Crystal  Space group  Method  Result
triclinic Ag₁₆ZrSi₇S₂₄  P1  r²SCANh  bandgap calculated with spin–orbit coupling (SOC) 2.36 eV; volumetric mass density 4.41 g/cm³; E_hull (compound itself excluded from the hull) 27 meV per atom
Ag16Al8B8TeS31  P1  B3LYP  bandgap calculated with spin–orbit coupling (SOC) 3.08 eV; volumetric mass density 4.12 g/cm³; E_hull (compound itself excluded from the hull) 102 meV per atom
Ag8Ga7BO16  C2/m  r²SCANh  bandgap calculated with spin–orbit coupling (SOC) 1.80 eV; volumetric mass density 7.34 g/cm³; E_hull (compound itself excluded from the hull) 132 meV per atom
tetragonal LiCu₈Al₂₇As₁₈Se₁₈  P-4m2  r²SCANh  bandgap calculated with spin–orbit coupling (SOC) 1.99 eV; volumetric mass density 4.16 g/cm³; E_hull (compound itself excluded from the hull) 12 meV per atom
orthorhombic Sr₈Cu₁₆O₁₅Se  Fmm2  hybrid DFT (HSE06)  bandgap calculated with spin–orbit coupling (SOC) 3.07 eV; volumetric mass density 5.49 g/cm³; E_hull (compound itself excluded from the hull) 36 meV per atom
triclinic TlCa₈Cr₇F₄₀  P-1  r²SCAN+U  bandgap calculated with spin–orbit coupling (SOC) 2.97 eV
monoclinic SnGe₇Si₁₆S₄₈  C2  r²SCANh  bandgap calculated with spin–orbit coupling (SOC) 2.74 eV; volumetric mass density 2.63 g/cm³; E_hull (compound itself excluded from the hull) 70 meV per atom
LaY17Ir6O36  P1  r²SCANh  bandgap calculated with spin–orbit coupling (SOC) 3.28 eV; volumetric mass density 6.86 g/cm³; E_hull (compound itself excluded from the hull) 61 meV per atom
Mg7CdGa16Te16Se16  C2  HSEsol  bandgap calculated with spin–orbit coupling (SOC) 2.11 eV; volumetric mass density 4.95 g/cm³; E_hull (compound itself excluded from the hull) 31 meV per atom
monoclinic Mg₈Cd₈OTe₃Se₁₂  C2  HSEsol  bandgap calculated with spin–orbit coupling (SOC) 1.70 eV; volumetric mass density 4.73 g/cm³; E_hull (compound itself excluded from the hull) 111 meV per atom
trigonal Mg₇Zn₄SnO₁₂  P3m1  r²SCANh  bandgap calculated with spin–orbit coupling (SOC) 1.73 eV; volumetric mass density 5.12 g/cm³; E_hull (compound itself excluded from the hull) 195 meV per atom
YCu4Rh3(SO4)8  C2/m  hybrid DFT (HSE06)  bandgap calculated with spin–orbit coupling (SOC) 1.80 eV; volumetric mass density 3.52 g/cm³; E_hull (compound itself excluded from the hull) 54 meV per atom
ScAl15Si8Se8  C2  r²SCANh  bandgap calculated with spin–orbit coupling (SOC) 1.85 eV; volumetric mass density 2.87 g/cm³; E_hull (compound itself excluded from the hull) 127 meV per atom
triclinic Zr₄Mo₇TeO₃₂  P1  r²SCANh  bandgap calculated with spin–orbit coupling (SOC) 4.07 eV; volumetric mass density 4.88 g/cm³; E_hull (compound itself excluded from the hull) 22 meV per atom
monoclinic Na₁₆Pt₇ZrH₁₆F₆₄  C2/m  hybrid DFT (HSE06)  bandgap calculated with spin–orbit coupling (SOC) 4.58 eV
Ba8Ca8La8Bi7NbO48  C2/m  r²SCANh  bandgap calculated with spin–orbit coupling (SOC) 3.67 eV; volumetric mass density 6.62 g/cm³; E_hull (compound itself excluded from the hull) 14 meV per atom